Computed values

Q: What does r2SCAN+rVV10 give for a parallel bilayer of CaI2 in AbC BcA stacking (sites lettered from the bottom, anions in capitals) (remark: not checked against measurements)?
A: The ΔE_stack vs. AbC AbC is 3.21 meV per unit cell.

Q: What does DFT (r2SCAN) give for germanium hopping between interstitial positions in cubic Sc2O3 (path: the lowest for long-range travel, charge +4) (remark: not checked against measurements)?
A: The E_mig is 1.78 eV, the migration volume (positive if pressure raises the barrier) is 5.9 Å3, the strain derivative of the migration barrier for biaxial strain in the (001) plane (tensile positive), minimum over orientations is -267 meV/%, the strain derivative of the migration barrier for biaxial strain in the (001) plane (tensile positive), maximum over orientations is 51 meV/%, the min. dE_m/dε over orientations (uniaxial stress ∥ [110], tensile ε > 0) is -187 meV/% and the maximum strain derivative of the migration barrier over orientations, uniaxial stress along [110] (tensile strain positive) is 99 meV/%.

Q: What does HSE06 + transition-state theory with r2SCAN prefactors give for amorphous indium gallium zinc oxide (In:Ga:Zn = 2:2:1 in atomic ratio) with interstitial hydrogen (mean over samples) (remark: a learned potential made the glass; the activation energy is too high, to judge by measurements)?
A: The log₁₀ Dq (cm² s⁻¹), q = +1, at 100 °C is -17.5, the log₁₀ Dq (cm² s⁻¹), q = +1, at 200 °C is -14.1, the log₁₀ Dq (cm² s⁻¹), q = +1, at 300 °C is -11.9 and the log₁₀ Dq (cm² s⁻¹), q = +1, at 400 °C is -10.4.

Task: estimate the ωB97M-V//ωB97X-D3(BJ) result for the bimolecular gas-phase exchange Ti(CH3)3I + Al(CH3)3 → Ti(CH3)4 + Al(CH3)2I (remark: not checked against measurements).
Answer: H(products) − H(reactants) at 298 K 26.3 kJ/mol, reaction free energy ΔG at 100 °C and 1 bar 25.6 kJ/mol, reaction free energy ΔG at 200 °C and 1 bar 25.3 kJ/mol, reaction free energy ΔG at 300 °C and 1 bar 24.9 kJ/mol and reaction free energy ΔG at 400 °C and 1 bar 24.5 kJ/mol

Q: What does hybrid DFT (HSE06) give for Fe_Ga-Sn_Ga in wurtzite GaN (charge 0, spin 2, about Cs symmetry, nucleus: Sn with 4 N at 2.00 to 2.07 Å, part of the defect, 3.25 Å from the atom with the most spin) (remark: the isotropic part lacks core polarization)?
A: The A(¹¹⁹Sn) principal value (smallest in magnitude) is 7.40 MHz, the intermediate-magnitude principal value of the ¹¹⁹Sn hyperfine tensor is 9.76 MHz and the largest-magnitude principal value of the ¹¹⁹Sn hyperfine tensor is 10.0 MHz.

Task: estimate the LAK on r2SCAN geometries result for an O atom (bonded to 3 Ga at 1.86 to 1.99 Å) in a-Ga-Zn-O (cation ratio Ga:Zn = 5:1) (defect-free, quenched sample 6) (remark: such values missed their lab check; a learned potential made the glass).
Answer: C_Q(¹⁷O) 5.79 MHz

Task: estimate the DFT (r2SCAN) result for an unsupported Ø 0.63 nm nanowire with [0001] axial orientation, made of Pd2Al3 in P-3m1 (10 atoms per repeat, as Al6Pd4).
Answer: broadened density of states at the Fermi level (EF in the band gap) 0.0086 states/(eV atom)

Task: estimate the ωB97M-V//ωB97X-D3(BJ) result for the post-reaction complex of the gas-phase protolysis Pt(CH2CHCH2)2 + CH3CH2OH → Pt(CH2CHCH2)(CH3CH2O) + CH3CHCH2 (singlet) (remark: not checked against measurements).
Answer: enthalpy at 298 K with respect to the infinitely separated reactants -11.9 kJ/mol

Q: What does r2SCAN-D4/SMD//B3LYP-D4 give for the aqueous cleavage of the Si-N bond of Si(NH2)F2-N(SiH3)2 (a cluster model of silicon nitride) by HF with HCl (3 further explicit waters, etchant at 1 mol/L, its parts already together, associative path) (remark: this method missed its lab check)?
A: The free energy of the pre-reaction complex with respect to the isolated reactants at 25 °C is 15.0 kJ/mol, the Gibbs energy change from the separated reactants to the first intermediate (adduct) at 25 °C is -39.1 kJ/mol, the Gibbs free energy of TS2 (Si–O bond formation with H transfer) relative to the separated reactants at 25 °C is -34.5 kJ/mol, the Gibbs free energy of the second intermediate (adduct) relative to the separated reactants at 25 °C is -39.0 kJ/mol, the G_rel of the 3rd intermediate (adduct, T = 25 °C, zero at isolated reactants) is -86.4 kJ/mol and the free energy of the H-transfer transition state TS4 relative to the isolated reactants at 25 °C is -70.5 kJ/mol.

Q: What does rev-vdW-DF2 give for the reaction SiHCl3* → SiHCl2* + Cl* on Si-terminated CoSi2(111) precovered with 9.0 Cl per nm² (1.12 nm² cell) (remark: the barrier may be too high, as the path starts above the reactants' lowest state; the saddle has no imaginary mode on a rigid slab; may include a further rebuilding of the surface; the saddle is mainly another motion than the bond's breaking)?
A: The dTS(Si-Cl), breaking bond is 2.89 Å, the Bader charge on the adsorbate in the transition state (net) is -0.51 e and the zero-point energy correction to the forward activation energy is -0.04 eV.

Q: What does hybrid DFT (HSE06) give for Na_Zn-H_i in zinc-blende ZnS (in its lowest form at each charge) (remark: not checked against measurements)?
A: The lowest eigenvalue of the elastic dipole tensor in charge state 0 (positive for lattice expansion) is 4.2 eV, the intermediate eigenvalue of the elastic dipole tensor in charge state 0 (positive for lattice expansion) is 9.6 eV and the largest eigenvalue of the defect force-dipole tensor at charge 0 (positive when the defect expands the lattice) is 9.6 eV.

Q: What does r2SCAN+rVV10 give for a loss peak (mostly the symmetric B-F stretch of F bonded to B) in the infrared difference spectrum (after less before, reacting groups only, field normal to the surface, 20 cm-1 line width) of the step F* + BF2* → BF3 (earlier: BF3 dissociates at its bond to F) on bare Rh(111) (1.0 nm² cell) (remark: such values missed their lab check in r2SCAN+rVV10; the product may have lower forms)?
A: The wave number (harmonic) is 1024 1/cm.

Q: What does r2SCAN ΔSCF give for the O atom (of those within 4 Å) whose 1s level changes most at an O vacancy (charge 0) in amorphous indium gallium zinc oxide with an atomic ratio of In:Ga:Zn = 3:1:1 (remark: not checked against measurements; a learned potential made the glass; some sites may ionize in a larger cell; some sites aren't minima in HSE06; some sites include a lasting rearrangement of the glass)?
A: The mean O 1s binding energy of 31 sites minus that of all O atoms in the defect-free film is 0.10 eV, the O 1s binding energy minus its mean over O atoms in the defect-free film, lowest of 31 sites is -0.62 eV, the O 1s BE shift vs. the defect-free film's O mean (highest of 31 sites) is 0.83 eV, the 1σ width of the O 1s core-level shift (CLS) distribution for 31 sites is 0.42 eV, the O 1s core-level shift (CLS) from the mean O 1s binding energy of the defect-free film, averaged over the 3 sites with 2 In and 1 Ga nearest neighbours is 0.01 eV and the O 1s XPS binding-energy shift from the element's average in the defect-free film (mean over the 3 sites with a bonding environment of 2 In, 1 Ga and 1 Zn) is 0.31 eV.

Q: What does HSE06 ΔSCF on r2SCAN+rVV10 geometries give for a B atom (bonded to 3 F, and to N of the surface) of intact adsorbed BF3 on pristine AlN (10-10) facet (coverage 1.08 per nm²) (remark: its lab check passed, but had no case like this; at best metastable, as a reacted form is lower; a bond of the surface opens)?
A: The EB(B 1s) (adsorbate-free surface E_vac = 0, calibrated to one experimental line) is 199.06 eV.

Task: estimate the optB88-vdW on rev-vdW-DF2 geometries result for an ordered monolayer of the carboxylic acid C12H24O3 (R-COOH → RCOO* + ½ H2, R = 11-hydroxyundecyl) on bare TiN(100) (4.48 molecules per nm², 2 per cell) (remark: not checked against measurements; noisy by about 0.05 eV).
Answer: φ (uncoated substrate) 3.19 eV

Q: What does ωB97X-D3(BJ) give for the SiH2I2 + CH3CH(CH3)OH → SiHI2OCH(CH3)2 + H2 TS (protolysis, gas phase) (singlet path)?
A: The r_H–H (bond being formed) is 1.13 Å and the MBO(H–H) for the bond being formed is 0.36.